{"compound": "ordered Mg0.5Hg0.5O", "space_group": "#166", "method": "vdW-DF-C09", "hole mass (harmonic mean over directions) [m_e]": 1.317, "elastic constant C11 [GPa]": 142.8, "elastic constant C12 [GPa]": 47.47, "elastic constant C13 [GPa]": 55.57, "elastic constant C33 [GPa]": 395.7}
{"compound": "HfV2TaC4", "space_group": "#25", "method": "PET-OMAD-S (machine-learned potential)", "formation energy [eV/atom]": -0.6}
{"compound": "Ba2AlVO6", "space_group": "Fm-3m", "system": "on the lattice of Sr2AlVO6", "method": "HSE06", "theoretical band gap [eV]": 2.8}
{"compound": "Sc4Zr2Cr2ON", "space_group": "#139", "method": "PBEsol", "density [g/cm³]": 4.960, "mean distance to the nearest neighbour [Å]": 2.333, "lattice constant a [Å]": 6.054, "lattice constant c [Å]": 9.068, "mean distance from the Cr site to its 12 nearest neighbours [Å]": 3.087}
{"compound": "magnetite (Fe3O4)", "system": "at 20 GPa", "experimental value": "Fe3O4 (Fd-3m) at ambient pressure: ordered moment 3.82 μB (single crystal, for Fe, 298 K, A (tetrahedral) site, 1.2% Ti, room temperature uncertain)", "method": "r2SCAN+rVV10", "remark": "doubtful: the run may have ended in a false, metastable or unconverged electronic or spin state", "largest spin moment on one atom [μB]": 3.925}
{"compound": "BaMg2SbBi", "space_group": "#156", "method": "HSE06", "theoretical band gap [eV]": 1.3}
{"compound": "Al2BPAs2", "space_group": "#156", "system": "-0.5% biaxial strain in the (0001) plane", "method": "HSE12s", "theoretical smallest direct gap [eV]": 1.126}
{"compound": "ScSn3C3N", "space_group": "#6", "method": "r2SCAN", "mean electron effective mass [m_e]": 0.20}